BLYP predicts that Co10TiAl (space group Imm2, No. 44) (remark: doubtful: it includes the strain energy of another functional's geometry) has an E_mix (ref. Co5Al and Co5Ti, both P-62m) of 13.74 meV/atom.